Formula & Symmetry & System & Functional & Remark & Result \\
\hline
amorphous In-Zn oxide (In:Zn = 1:3) & - & O atom (bonded to 2 In and 2 Zn at 1.94 to 2.40 Å), defect-free, quenched sample 2 & r2SCAN with semicore states & such values missed their lab check; a learned potential made the glass; the sign means little, as η is near 1 & electric quadrupole coupling constant C_Q of the O-17 nucleus -1.39 MHz \\
reduced-density amorphous InGaZnO$_4$ (ρ = 5.53 g cm⁻³) & - & O atom (bonded to 1 In, 1 Ga and 2 Zn; 2.89 Å from the defect) at interstitial H (charge -1; as H on metal; nearest metals Zn at 1.6 Å, Zn at 1.7 Å, In at 2.3 Å, Ga at 3.3 Å and Zn at 3.5 Å) & DFT-r2SCAN & such values missed their lab check; a learned potential made the glass; usually not the lowest form at this charge; the sign means little, as η is near 1 & electric quadrupole coupling constant C_Q of the O-17 nucleus 1.69 MHz; electric-field-gradient (EFG) asymmetry η 0.92 \\
Ir & Fm-3m & free-standing 4 nm thick (111) film, 18 atomic layers, 300 K, current along [10-1] & PBEsol + non-self-consistent spin-orbit coupling on rescaled r2SCAN geometries & not checked against measurements; a lower magnetic state may have been missed & ballistic conductance per unit width 86.8 G₀/nm; ballistic conductance per unit cross-sectional area 1.69 ×10¹⁵ S/m²; ballistic conductance per unit area normalised by its bulk value 0.869; relative conductivity σ/σ$_{bulk}$ (constant-τ approximation, same τ for both) 0.724 \\
CH$_3$C(CH$_3$)NH on Mo(321) & - & - & detailed balance with unit sticking on optB88-vdW//rev-vdW-DF2 & the same calculation in rev-vdW-DF2 missed its lab check on binding energies & desorption rate constant at 200 °C, log10(k/s⁻¹) -6.9; desorption rate constant at 300 °C, log10(k/s⁻¹) -2.6; desorption rate constant at 400 °C, log10(k/s⁻¹) 0.3 \\
Si(100)-2×1 slab with one NH$_2$ on every dimer atom on one side of the row and one H on every dimer atom on the other & - & reaction NH2* + aniline → NHPh* + NH3 (surface group's replacement), A$_{cell}$ = 1.18 nm² & HSE06-D3(BJ)//r2SCAN+rVV10 with a ωB97M-V cluster correction & not checked against measurements & E$_a$ (from the adsorbed state) 1.56 eV; transition-state energy relative to the separated reactants 0.92 eV; transition-state energy relative to the adsorbed products 1.56 eV; maximum rise in energy from any state to a later one on the full reaction and desorption profile 1.56 eV \\
LaCl$_3$(10-10) & - & reaction La(PMe3)* + 3 Cl* → La vacancy + LaCl3(PMe3)(g) at a top La atom (originally bonded to 8 Cl), 1.96 nm² slab cell & rev-vdW-DF2//r2SCAN+rVV10 & not checked against measurements & energy cost of releasing the etch product from the surface into the gas phase 4.51 eV \\
the asymmetric 78° grain boundary (1 -3 -1)/(-4 2 -1) in MnP-type RhSi & - & - & DFT-r2SCAN & a lower structure may exist & V$_{xs}$/A 0.25 angstrom; nearest-neighbor Si-Si distance (shortest) 2.43 angstrom; nearest-neighbor Si-Rh distance (shortest) 2.26 angstrom; nearest-neighbor Rh-Rh distance (shortest) 2.71 angstrom \\
AlBr$_3$_ads → AlBr$_2$_ads + Br_ads on aluminum-terminated Al$_3$Ti(110) & - & - & r2SCAN+rVV10//rev-vdW-DF2 & the same calculation in rev-vdW-DF2 missed its lab check & forward activation barrier from the adsorbed reactant 0.12 eV; transition-state energy relative to the gas-phase reactant -2.15 eV \\
SiH$_2$F(ads) → SiHF(ads) + H(ads) on Ni-terminated δ-Ni$_2$Si(100) (axes b < a < c) & - & - & rev-vdW-DF2 & not checked against measurements & reaction energy relative to isolated adsorbed species, without coadsorbate interactions 0.32 eV \\
amorphous Ga2O3 & - & O atom (bonded to 3 Ga; 3.98 Å from the defect) at an O vacancy holding one H (charge -1; as H on metal; the missing O was bonded to 3 Ga; nearest metals Ga at 1.7 Å, Ga at 1.9 Å, Ga at 2.2 Å, Ga at 2.7 Å and Ga at 3.2 Å) & DFT-r2SCAN & such values missed their lab check; a learned potential made the glass; metals trap two of the electrons, and in HSE06 such forms are almost never as stable as charge +1 & electric quadrupole coupling constant C_Q of the O-17 nucleus 4.44 MHz; electric-field-gradient (EFG) asymmetry η 0.56 \\
pristine Cu(111) & - & N atom (bonded to C) of intact adsorbed CN, adsorbate coverage of 1.14 per nm² & PBEsol ΔSCF on r2SCAN+rVV10 geometries & not checked against measurements & N 1s binding energy shift relative to N bonded to 3 H in gas-phase NH$_3$, with the work function of the adsorbate-free surface added -4.05 eV \\
amorphous multicomponent oxide with In, Ga and Zn cations in a mole ratio of 2:1:1 & - & 36 In atoms, pristine, quenched model 5 & HSE06 on r2SCAN geometries & such values missed their lab check, which had only other elements; a learned potential made the glass & absolute indium-115 quadrupolar coupling C_Q averaged over all indium atoms 211 MHz; mean absolute ¹¹⁵In C_Q of the 4 InO4 sites 313 MHz; mean absolute ¹¹⁵In C_Q of the 17 InO5 sites 212 MHz; mean absolute ¹¹⁵In C_Q of the 15 InO6 sites 182 MHz \\
α-cristobalite SiO2(101) with 4.9 Si-H per nm² & - & reaction Si-H* + SiMe3(NMe2) → Si-SiMe3* + HNMe2 (SiMe3(NMe2) = (dimethylamino)trimethylsilane), 1.63 nm² cell & rev-vdW-DF2//r2SCAN+rVV10 & r2SCAN+rVV10 missed its lab check on barriers & E$_a$ from the adsorbed state 1.75 eV; transition-state energy relative to the separated reactants 1.37 eV \\
aqueous cleavage of the Ge-Ge bond of GeH2(GeH3)-GeH3 (a cluster model of germanium) by HO2⁻ (keeping its O-O bond) & - & reactants plus 3 explicit H2O, etchant conc. 1 M, direct non-adduct route & PBE0-D3(BJ)/SMD//B3LYP-D4 & this method missed its lab check & Gibbs free energy of the reactant complex relative to the separated reactants at 25 °C 19.4 kJ/mol; ΔG(INT) relative to isolated reactants (bond cleaved, new group on central atom, T = 25 °C) 94.6 kJ/mol; TS2 free energy referenced to the free reactants (H-transfer step, T = 25 °C) 106.1 kJ/mol; ΔG of the product complex vs. separated reactants (25 °C) 49.5 kJ/mol \\
initially clean monoclinic HfO$_2$(-111) with 1.5 × 10¹⁴ O atoms per cm² replaced, each by 2 F atoms & - & reaction O(surface) + F2(g) → 2 F(surface) + 1/2 O2(g), 1.31 nm² slab cell & HSE06//r2SCAN+rVV10 & not checked against measurements & mean differential reaction energy over the range from zero to this coverage -5.47 eV \\
rutile titanium(IV) oxide & - & Ti vacancy, charge 0, spin 1, about C1 symmetry, nucleus: O with 1 O at 1.21 Å, part of the defect and with the most spin & DFT-HSE06 & the state is in doubt & ¹⁷O isotropic hyperfine coupling constant -43.8 MHz; axial component of the ¹⁷O hyperfine tensor, (A∥ − A$_{iso}$)/2 50.0 MHz; oxygen-17 quadrupole coupling constant (QCC) -8.34 MHz; EFG asymmetry (V$_{xx}$ − V$_{yy}$)/V$_{zz}$ 0.19; Voronoi spin population of the atom 1.051 electrons; PAW-sphere s spin population of the atom 0.016 electrons \\
gaseous SiH3N & - & - & ωB97M-V//ωB97X-D3(BJ) & not checked against measurements & adiabatic electron affinity 1.61 eV \\
amorphous In-Ga-Zn oxide (In:Ga:Zn = 4:2:3) & - & O atom (bonded to 2 Ga and 1 Zn; to 1 In, 2 Ga and 1 Zn without the defect; 2.19 Å from the defect) at an O vacancy (charge +2; the missing O was bonded to 1 In, 2 Ga and 1 Zn; nearest metals In at 2.2 Å, Ga at 2.2 Å, Ga at 2.4 Å, Zn at 3.1 Å and Ga at 3.2 Å) & HSE06 on r2SCAN geometries & such values missed their lab check; a learned potential made the glass; the structure isn't a minimum in HSE06 & electric quadrupole coupling constant C_Q of the O-17 nucleus 5.30 MHz \\
4H-carborundum & - & interstitial B, μ$_{tot}$(q = +3) = 0 μB, μ$_{tot}$(q = +2) = 1 μB, q = +3 in a metastable atomic configuration & DFT-HSE06 & such values missed their lab check & photoluminescence linewidth at 0 K for recombination of a conduction-band electron with the defect in charge state +3 0.44 eV \\
amorphous In-Ga-Zn oxide (In:Ga:Zn = 2:1:3) & - & In atom (neighbours O at 2.03, 2.16, 2.18 and 2.27 Å; nearest metal Zn at 2.80 Å; 1.98 Å from the defect) with the most spin in its sphere at an O vacancy (charge +1; the missing O was bonded to 1 In and 2 Zn; nearest metals Zn at 1.5 Å, In at 2.0 Å, Zn at 2.6 Å, Zn at 3.3 Å and Zn at 3.4 Å) & HSE06 on r2SCAN geometries & not checked against measurements; a learned potential made the glass; it may ionize in a larger cell; this method's Ga and In couplings were 30 to 70% too small in two measured radicals; the isotropic part lacks core polarization; this form is never the stable one in HSE06 & A$_{iso}$(¹¹⁵In) 2306 MHz; ¹¹⁵In A-tensor principal value (smallest by absolute value) 2242 MHz; ¹¹⁵In A-tensor principal value (middle by absolute value) 2247 MHz; largest-magnitude principal value of the ¹¹⁵In hyperfine tensor 2428 MHz \\
gaseous YS & - & name: yttrium monosulfide & binary-encounter-Bethe (BEB) theory on Hartree-Fock orbitals with an ωB97M-V threshold & not checked against measurements; Hartree-Fock's electronic state may differ from DFT's & peak electron-impact total ionization cross section (TICS) 11.3 Å²; energy of the electron-impact ionisation cross-section maximum 46 eV \\
gaseous NbF4Cl & - & name: chlorotetrafluoroniobium & ωB97X-D3(BJ) & - & length of the shortest bond between central Nb and ligand F 1.835 angstrom; maximum Nb–F distance (central atom to ligand) 1.864 angstrom; internuclear separation R(Nb–Cl) 2.250 angstrom; narrowest Cl–Nb–F angle 95 degrees; maximum Cl-Nb-F angle 117 degrees; F-Nb-F bond angle (min.) 88 degrees \\
slab of Pca2_1 Hf$_{0.5}$Zr$_{0.5}$O$_2$(001) in contact on both sides with the (001) surface of short-circuited tantalum electrodes & - & 8 cation planes thick, ordered alloy, bcc Ta strained to fit the film, abrupt single-domain model, polarization counted from cubic fluorite, planes counted from the interface that the polarization points away from & r2SCAN+rVV10 & not checked against measurements & layer-projected DOS at the Fermi energy, cation layer 1 0.16 per eV per cation; layer-projected DOS at the Fermi energy, cation layer 2 0.010 per eV per cation; layer-projected DOS at the Fermi energy, cation layer 3 0.00071 per eV per cation; layer-projected DOS at the Fermi energy, cation layer 4 6.3e-05 per eV per cation; layer-projected DOS at the Fermi energy, cation layer 5 9.3e-05 per eV per cation; layer-projected DOS at the Fermi energy, cation layer 6 0.00099 per eV per cation \\
amorphous multicomponent oxide with In, Ga and Zn cations in a mole ratio of 5:1:6 & - & O atom (bonded to 2 In and 1 Zn; 3.83 Å from the defect) at interstitial H (charge -1; as H on metal; nearest metals Zn at 1.7 Å, In at 2.0 Å, In at 2.6 Å, Zn at 3.0 Å and Ga at 3.1 Å) & LAK on r2SCAN geometries & such values missed their lab check; a learned potential made the glass; usually not the lowest form at this charge & electric quadrupole coupling constant C_Q of the O-17 nucleus 5.30 MHz \\